Computed values

Calculations on AlIn<sub>2</sub>Ga<sub>3</sub>As<sub>6</sub> (Cm, #8) with LDA (remark: doubtful: it includes the strain energy of another functional's geometry) yield an energy of mixing from InGaAs2 and AlGaAs2 in the R3m structure of -2.037 meV/atom.

Calculations on ordered Al<sub>0.125</sub>In<sub>0.375</sub>Ga<sub>0.5</sub>As (R3m, #160) with PBE (remark: doubtful: it includes the strain energy of another functional's geometry) yield an energy of mixing from InGaAs2 and AlGaAs2 in the R3m structure of 3.560 meV/atom.